bare Ge(111), with adatoms and rest atoms (2×2), surface Ge atom (bonded to 4 Ge; 1.4 Å below the surface's top heavy atom; one of 9 alike) | PBEsol ΔSCF on r²SCAN+rVV10 geometries (remark: the real surface's full reconstruction is left out; a 3p hole stands in for the 3d one) | core-level Ge 3d5/2 binding energy (from the vacuum level, calibrated to one measured line): 33.60 eV | core-level Ge 3d5/2 binding-energy shift (relative to the substrate's own line): -0.25 eV
cyclo[C(CHCH3)CHCHCHCH]* → cyclo[C(CHCH2)CHCHCHCH]* + H* on Ir(111) | r²SCAN+rVV10//rev-vdW-DF2 (remark: the same calculation in rev-vdW-DF2 missed its lab check) | activation barrier from the adsorbed reactant: 0.67 eV | energy of the transition state relative to the gas-phase reactant: -3.59 eV
amorphous InGaZnO4 of low density (4.75 g/cm³), Zn atom (bonded to 4 O; 3.45 Å from the defect) at interstitial H (charge -1; as a hydroxyl; nearest metals Ga at 2.4 Å, In at 2.5 Å, In at 2.6 Å, In at 2.8 Å and Ga at 3.0 Å) | r2SCAN meta-GGA (remark: not checked against measurements; a learned potential made the glass; it may ionize in a larger cell; metals trap two of the electrons, and in HSE06 such forms are almost never as stable as charge +1; without the cell's charged background, about 0.2 eV higher per unit of positive charge; with the core hole its sign may differ) | initial-state Zn 1s binding-energy shift (relative to its element's mean in the defect-free film): -0.69 eV | initial-state Zn 1s binding-energy shift (relative to the same atom without the defect): -0.17 eV
reaction Rh(O)H2⁺(g, rearranged) → Rh(O)H⁺(g) + H(g) | ωB97M-V//ωB97X-D3(BJ) (remark: not checked against measurements) | dissociation energy at 0 K: 3.05 eV
amorphous In-Zn oxide (In:Zn = 1:3), O atom (neighbours Zn at 1.98 Å (which has 3 O), Zn at 1.99 Å (5 O), Zn at 2.00 Å (5 O), Zn at 2.01 Å (4 O); 2.72 Å from the defect) at an O vacancy holding two H (charge +1; as two H on metals; the missing O was bonded to 1 In and 3 Zn; nearest metals Zn at 1.9 Å, Zn at 2.1 Å, Zn at 2.2 Å, In at 2.4 Å and Zn at 3.0 Å) | HSE06 on r²SCAN geometries (remark: a learned potential made the glass; the structure isn't a minimum in HSE06; this form is never the stable one in HSE06) | net s spin on the atom (in its PAW sphere): 0.002 electrons | net p spin on the atom (in its PAW sphere): 0.061 electrons
InF3(01-12), reaction In(HCOO)2* + F* + HCOOH(g) → In(HCOO)3* + HF(g) at a top In atom (originally bonded to 6 F), 1.17 nm² surface cell | ωB97M-V//r²SCAN+rVV10 (remark: not checked against measurements; a state may be metastable) | reaction energy of the ligand's uptake: 0.10 eV
gaseous Rh(OMe)3, name: trimethoxorhodium | ωB97M-V//ωB97X-D3(BJ) | electronic energy of the triplet relative to the singlet: 0.38 eV
BHfRh3 [Pm-3m, No. 221], r2SCAN-relaxed structure | r²SCAN + Boltzmann transport with a constant relaxation time (remark: this method missed its lab check on Hall coefficients for a constant mean free path; its Fermi surface is small, so slight doping could change this greatly; it has a gap, or nearly one, in some functional, so may be no metal; the mean Hall coefficient's sign depends on the scattering that is assumed) | ordinary weak-field Hall coefficient at 295 K (negative if electron-like): -311 ×10⁻¹⁰ m³/C
As on Ga's site near the interface of Al2O3 on As-terminated In0.5Ga0.5As(001), 2.2 Å into the In0.5Ga0.5As from interface 2, the lower As-terminated (001) face of In0.5Ga0.5As against Al2O3, at a site bonded to 4 As | HSE06 hybrid DFT (remark: one site in one model; this method missed its lab check) | transition level above valence band of In0.5Ga0.5As (+1/0): 0.29 eV | transition level below conduction band of In0.5Ga0.5As (+1/0): 0.23 eV | transition level above valence band of amorphous Al2O3 (+1/0): 3.87 eV | transition level below conduction band of amorphous Al2O3 (+1/0): 1.57 eV
gaseous SiMe3(NCO)⁺, doublet, cation of: (isocyanato)trimethylsilane | ωB97X-D3(BJ) | highest Hirshfeld spin population on one methyl ligand: 0.64 | Hirshfeld spin population on the isocyanato ligand: 0.10
gas-phase ion-pair formation e⁻ + Se(SiMe3)Cl → Se(SiMe3)⁺ + Cl⁻ + e⁻ | B2GP-PLYP-D3(BJ)//ωB97X-D3(BJ) (remark: not checked against measurements) | thermochemical threshold energy at 0 K: 7.45 eV
pristine Co(0001), reaction MoOF4 → MoOF3* + F*, A = 0.84 nm², P = 10 Pa | transition-state theory on rev-vdW-DF2//r²SCAN+rVV10 (remark: this method missed its lab check on sticking probabilities; no saddle was found; the adsorbed molecule has a nearly broken bond) | log10 of the forward rate per site in s⁻¹, ignoring the reverse reaction (250 °C): 4.2
gaseous GeHMe, name: hydrido(methyl)germanium | binary-encounter-Bethe (BEB) theory on Hartree-Fock orbitals with an ωB97M-V threshold (remark: not checked against measurements) | total electron-impact ionization cross section at 70 eV: 7.43 Å² | total electron-impact ionization cross section at 100 eV: 6.89 Å² | total electron-impact ionization cross section at 200 eV: 5.10 Å² | total electron-impact ionization cross section at 500 eV: 2.84 Å² | total electron-impact ionization cross section at 1000 eV: 1.68 Å²
NiAl(110)/O-terminated α-quartz SiO2(0001) coincidence interface with Mn substituted on Ni sites, substitutional solute on the Ni sublattice at 0.8 Å from the interfacial plane, 1.74 nm² per solute, 15:8 supercell matching, rotation 30°, in-plane strain in SiO2 of 2.9% and 0.8% | r2SCAN meta-GGA (remark: not checked against measurements; an idealized interface, with no sites tried inside the SiO2; the partner has distorted) | segregation energy from a substitutional site in bulk NiAl (negative if bound): -1.21 eV
polar orthorhombic (Pca21) ZrO2 with Ca on 3.12% of the cation sites and compensating vacancies on 1.56% of the O sites, (111) film at -1% biaxial strain, one quasi-random Zr31CaO63 cell, uniform polarization reversal with the polar and spacer layers swapping roles | DFT (PBEsol) (remark: the same calculation in r2SCAN+rVV10 missed its lab check; real films switch at far lower fields) | intrinsic coercive field from the path's steepest slope (forward): 8.0 MV/cm | intrinsic coercive field from the path's steepest slope (backward): 6.3 MV/cm
the gas-phase ion-pair formation e⁻ + WOI2 → WI2⁺ + O⁻ + e⁻ | B2GP-PLYP-D3(BJ)//ωB97X-D3(BJ) (remark: not checked against measurements) | thermochemical threshold energy at 0 K: 14.06 eV
polar orthorhombic (Pca21) Hf0.5Zr0.5O2, (001) film at +1% biaxial strain, one quasi-random Hf16Zr16O64 cell | r²SCAN+rVV10 (remark: not checked against measurements) | lattice constant a: 5.303 Å | lattice constant b: 5.090 Å | lattice constant c: 5.033 Å
α-quartz silica, Cd_Si, lowest-energy structure taken separately for each charge | HSE06 hybrid DFT (remark: the supercell may bias an open shell's anisotropy; not checked against measurements) | change in formation energy at a hydrostatic volume change of -1.5% (charge -1, Fermi level at the valence band top): 81 meV | change in formation energy at a hydrostatic volume change of +1.5% (charge -1, Fermi level at the valence band top): -82 meV | change in formation energy at -2% biaxial strain in the (001) plane (charge -1, Fermi level at the valence band top): 234 meV | change in formation energy at -1% strain under uniaxial stress along [100] in the most favourable orientation (charge -1, Fermi level at the valence band top): 1 meV | change in formation energy at +1% strain under uniaxial stress along [100] in the most favourable orientation (charge -1, Fermi level at the valence band top): -100 meV
vapor-phase SiCl2 insertion into a bond of AlH(CH3)2 producing AlH(SiCl2CH3)(CH3) | ωB97X-D3(BJ) | Al-C distance (broken bond, in the product): 3.78 Å | Al-C Mayer bond order (broken bond, in the product): 0.00 | Al-Si distance (new bond in the product): 2.44 Å | Al-Si Mayer bond order (new bond in the product): 0.84 | Si-C distance (new bond in the product): 1.86 Å | Si-C Mayer bond order (new bond in the product): 1.16
NHN* → N2* + H* on N/Ti-terminated TiN(100) | rev-vdW-DF2 (remark: this method missed its lab check; the saddle is mainly another motion than the bond's breaking) | activation barrier from the adsorbed reactant: 0.59 eV
the aqueous half-reaction [Sb(OH)5(H2O)] + 2 H⁺ + 2 e⁻ ⇌ [Sb(OH)3] + 3 H2O | PBE0-D3(BJ)/SMD//B3LYP-D4 with no outer waters (remark: the same calculation in ωB97M-V/SMD missed its lab check; the method's mean absolute error on like measurements is 0.38 V) | standard reduction potential vs SHE: 0.84 V
RuF2 on the (0001) surface of ruthenium | r²SCAN+rVV10//rev-vdW-DF2 (remark: the same calculation in rev-vdW-DF2 missed its lab check) | formation energy (against Ru(s), HF(g) and H2(g)): 0.04 eV
monoclinic hafnium oxide [P2_1/c, No. 14], Au_i, charge 0, spin 1/2, about C1 symmetry, nucleus: Hf with 7 O at 2.03 to 2.29 Å, 4.39 Å from the atom with the most spin | PBEsol on HSE06 geometries (remark: hardly checked against measurements for such a metal; this charge is never the stable one; the isotropic part lacks core polarization) | isotropic ¹⁷⁷Hf hyperfine coupling a: 30.4 MHz | axial ¹⁷⁷Hf hyperfine coupling b (A∥ = a + 2b): 1.63 MHz
cleavage of the Si–N bond by aqueous OH⁻ in the Si(NH2)3-NHCH3 cluster model of SiCN, associative pathway, 3 additional explicit waters, etchant concentration 1 mol/L | ωB97M-V/SMD//B3LYP-D4 (remark: this method missed its lab check; in ωB97M-V/SMD it lies below a neighboring minimum, so is no barrier from that side) | Gibbs energy of the second transition state relative to the separated reactants (H transfer, 25 °C): 44.4 kJ/mol | Gibbs energy of the third transition state relative to the separated reactants (Si-N breaks, 25 °C): 18.7 kJ/mol
gas-phase electron-impact dissociative ionization e + LuOCl → LuCl⁺ + O + 2e | ωB97M-V//ωB97X-D3(BJ) (remark: not checked against measurements) | thermochemical threshold energy at 0 K: 12.64 eV
the reaction RuF5* + SiH3* → RuF4* + SiH3F* on Ru/Si-terminated CsCl-type RuSi(110) | RPBE//rev-vdW-DF2 (remark: the saddle has no imaginary mode on a rigid slab; further bonds break past the saddle) | activation barrier from the separately adsorbed reactants: 1.50 eV
pristine W(110), reaction [C4H10O3P]* + MoOCl4 → Cl* + [C4H10O3P]MoOCl3* at a full inhibitor layer of butylphosphonic acid (bound by BuPO3H2 → PC4H10O3* + ½ H2; 5.4 per nm²), less one molecule per cell,, 1.48 nm² supercell | rev-vdW-DF2//r²SCAN+rVV10 (remark: not checked against measurements; from a constrained structure, not a true saddle; the adsorbed precursor is ionized, so this holds only at about one per cell; the reference layer relaxed to a lower form) | activation barrier (from the adsorbed state): 1.27 eV
sublimation In2(OtBu)6(s) → In2(OtBu)6(g), molecular crystal, space group P-1, 1 formula unit per primitive cell, an ordered model of a disordered crystal | rev-vdW-DF2 (remark: this method missed its lab check on differences between like compounds; this functional's sublimation energies depend on the pseudopotentials) | static sublimation energy (no vibrations): 147.3 kJ/mol | sublimation enthalpy at 298 K: 143.8 kJ/mol | energy to separate the crystal into unrelaxed molecules: 160.0 kJ/mol | energy change of a free molecule on relaxing from its shape in the crystal: -12.7 kJ/mol
rhodium [Fm-3m, No. 225], step running along the [011] direction on the (100) facet, non-reconstructed (11 -1 1) vicinal slab, 1 ML step height, 14.7 Å terrace width | DFT (PBEsol) (remark: such dipoles came out smaller than the few measured ones) | step dipole moment per period (positive if it lowers the work function): 0.108 D
wurtzite-structure Al0.67Sc0.33N containing 8.33 at.% calcium and 8.33 at.% hafnium relative to total cations, 0 GPa, Al24Sc16Hf4Ca4N48 quasirandom supercell, single configuration | DFT-LDA (remark: the same calculation in r2SCAN+rVV10 missed its lab check; functionals disagree widely) | electromechanical coupling kt²: 50.9 %
second transition state in the aqueous cleavage of the Ge-F bond of [GeF5-F]²⁻ by water, 3 further explicit waters, in pure water, dissociative path; at this point: Ge-O forms | ωB97M-V/SMD//B3LYP-D4 (remark: continuum solvation is poor at so high a charge) | intrinsic atomic orbital charge on the central Ge: 1.96 e | intrinsic atomic orbital charge on the leaving F: -0.67 e | Ge-O Wiberg bond order (forming bond): 0.03
gaseous CrI, name: chromium monoiodide | binary-encounter-Bethe (BEB) theory on Hartree-Fock orbitals with an ωB97M-V threshold (remark: not checked against measurements; its ionization threshold is unsure; Hartree-Fock's electronic state may differ from DFT's) | total electron-impact ionization cross section at 50 eV: 9.63 Å² | total electron-impact ionization cross section at 70 eV: 9.41 Å² | total electron-impact ionization cross section at 100 eV: 8.67 Å² | total electron-impact ionization cross section at 200 eV: 6.50 Å² | total electron-impact ionization cross section at 500 eV: 3.74 Å² | total electron-impact ionization cross section at 1000 eV: 2.26 Å²